We ran r²SCAN on Pr₂Sn₄Zn (Pnma) and found that its mean ε2 of the transitions between bands from 800 to 2500 nm is 43.2, its mean absorption of a small sphere in water from 700 to 1350 nm is 4.3 μm² per μm³ and its mean absorption of a small sphere in water from 400 to 700 nm is 13.8 μm² per μm³. When BNb₂Se (P6₃/mmc) is calculated with r²SCAN, the mean ε2 of the transitions between bands from 800 to 2500 nm is 33.3, the mean absorption of a small sphere in water from 700 to 1350 nm is 5.8 μm² per μm³ and the mean absorption of a small sphere in water from 400 to 700 nm is 14.6 μm² per μm³. We ran r²SCAN on AlCu₂O₂ (P3̄m1) and found that its mean ε2 of the transitions between bands from 800 to 2500 nm is 18.2, its mean absorption of a small sphere in water from 700 to 1350 nm is 10.4 μm² per μm³ and its mean absorption of a small sphere in water from 400 to 700 nm is 30.0 μm² per μm³. When O₈Sn₃Ta (Immm) (wavelength: 633, thickness: 10) is calculated with r²SCAN, the mean ε2 of the transitions between bands from 800 to 2500 nm is 4.9. We ran r²SCAN on Al₁₄GeTa₂Zn₃ (P2₁/m) and found that its mean ε2 of the transitions between bands from 800 to 2500 nm is 93.8, its mean absorption of a small sphere in water from 700 to 1350 nm is 2.0 μm² per μm³ and its mean absorption of a small sphere in water from 400 to 700 nm is 7.3 μm² per μm³. When Al₂GaTi (I4/mmm) is calculated with r²SCAN, the mean ε2 of the transitions between bands from 800 to 2500 nm is 14.5, the mean absorption of a small sphere in water from 700 to 1350 nm is 4.7 μm² per μm³ and the mean absorption of a small sphere in water from 400 to 700 nm is 8.5 μm² per μm³. We ran r²SCAN on Al₂Cu₃Sc (P6₃/mmc) and found that its mean ε2 of the transitions between bands from 800 to 2500 nm is 37.3, its mean absorption of a small sphere in water from 700 to 1350 nm is 4.8 μm² per μm³ and its mean absorption of a small sphere in water from 400 to 700 nm is 15.8 μm² per μm³. We ran r²SCAN on Mg₂N₅Ti₂W (P6₃/mmc) and found that its mean ε2 of the transitions between bands from 800 to 2500 nm is 3.7, its mean absorption of a small sphere in water from 700 to 1350 nm is 6.5 μm² per μm³ and its mean absorption of a small sphere in water from 400 to 700 nm is 9.7 μm² per μm³. We ran r²SCAN on S₄Sc₆Zn (Cmcm) and found that its mean ε2 of the transitions between bands from 800 to 2500 nm is 31.8, its mean absorption of a small sphere in water from 700 to 1350 nm is 7.0 μm² per μm³ and its mean absorption of a small sphere in water from 400 to 700 nm is 31.3 μm² per μm³. We ran r²SCAN on InS₄Sc₂ (Fd3̄m) and found that its mean ε2 of the transitions between bands from 800 to 2500 nm is 4.4, its mean absorption of a small sphere in water from 700 to 1350 nm is 12.1 μm² per μm³ and its mean absorption of a small sphere in water from 400 to 700 nm is 4.1 μm² per μm³. We ran r²SCAN on MgRuSn₄ (I4/mcm) and found that its mean ε2 of the transitions between bands from 800 to 2500 nm is 25.8, its mean absorption of a small sphere in water from 700 to 1350 nm is 2.0 μm² per μm³ and its mean absorption of a small sphere in water from 400 to 700 nm is 9.0 μm² per μm³. We ran r²SCAN on CaMg₂Rh (Pnma) and found that its mean ε2 of the transitions between bands from 800 to 2500 nm is 36.8, its mean absorption of a small sphere in water from 700 to 1350 nm is 5.8 μm² per μm³ and its mean absorption of a small sphere in water from 400 to 700 nm is 25.3 μm² per μm³. We ran r²SCAN on CoFe₇ (Im3̄m) and found that its mean ε2 of the transitions between bands from 800 to 2500 nm is 20.7, its mean absorption of a small sphere in water from 700 to 1350 nm is 6.1 μm² per μm³ and its mean absorption of a small sphere in water from 400 to 700 nm is 14.5 μm² per μm³. When Au₃In₂Tb (P6₃/mmc) is calculated with r²SCAN, the mean ε2 of the transitions between bands from 800 to 2500 nm is 49.0, the mean absorption of a small sphere in water from 700 to 1350 nm is 2.7 μm² per μm³ and the mean absorption of a small sphere in water from 400 to 700 nm is 12.4 μm² per μm³. We ran r²SCAN on ZrTaC2 (R-3m) and found that its mean ε2 of the transitions between bands from 800 to 2500 nm is 14.2, its mean absorption of a small sphere in water from 700 to 1350 nm is 12.4 μm² per μm³ and its mean absorption of a small sphere in water from 400 to 700 nm is 14.7 μm² per μm³. When Ca₅InNi₂ (I4/mcm) is calculated with r²SCAN, the mean ε2 of the transitions between bands from 800 to 2500 nm is 36.3, the mean absorption of a small sphere in water from 700 to 1350 nm is 6.1 μm² per μm³ and the mean absorption of a small sphere in water from 400 to 700 nm is 26.5 μm² per μm³.